Simulation summary

formula  space group  method  surface formation energy [J/m²]
lithium selenogallate(11-20) surface  P3m1, No. 156  r²SCAN+rVV10  0.28